HfW2/Si(110) contact | DFT (r2SCAN) | interfacial energy per unit area (γ_int) 0.20 J/m^2
Y3Si5/Si(110) contact, with W segregated at the interface | DFT (r2SCAN) | interfacial energy per unit area (γ_int) 1.02 J/m^2
Hf2Cu/SiGe(110) contact | DFT (r2SCAN) | interfacial energy per unit area (γ_int) -0.07 J/m^2
ZrOs2/ZnO(000-1) contact | DFT (r2SCAN) | interfacial energy per unit area (γ_int) -1.92 J/m^2
Y on BAs(001) | DFT (r2SCAN) | interfacial energy per unit area (γ_int) -2.09 J/m^2
ZrZn2/β-Ga2O3(001) contact | DFT (r2SCAN) | interfacial energy per unit area (γ_int) -2.25 J/m^2
ZrOs/GaN(10-10) contact | DFT (r2SCAN) | interfacial energy per unit area (γ_int) 1.03 J/m^2
Cd/CdZnTe2(001) contact | DFT (r2SCAN) | interfacial energy per unit area (γ_int) 0.44 J/m^2
TaSi2/Si(110) contact, with Be segregated at the interface | DFT (r2SCAN) | interfacial energy per unit area (γ_int) 1.54 J/m^2
TiCr2/GaAs(110) contact | DFT (r2SCAN) | interfacial energy per unit area (γ_int) 0.55 J/m^2
TiIr3/CdTe(110) contact | DFT (r2SCAN) | interfacial energy per unit area (γ_int) 1.02 J/m^2
PtIn2/AlAs(001) contact | DFT (r2SCAN) | interfacial energy per unit area (γ_int) 1.03 J/m^2
RhIn/In2AsP(001) contact | DFT (r2SCAN) | interfacial energy per unit area (γ_int) 0.71 J/m^2
Pd2Si/AlGaSb2(110) contact | DFT (r2SCAN) | interfacial energy per unit area (γ_int) 0.50 J/m^2
Pt2Si on ZnO(000-1) | DFT (r2SCAN) | interfacial energy per unit area (γ_int) 0.29 J/m^2
TiNi3/Ge(111) contact | DFT (r2SCAN) | interfacial energy per unit area (γ_int) 0.93 J/m^2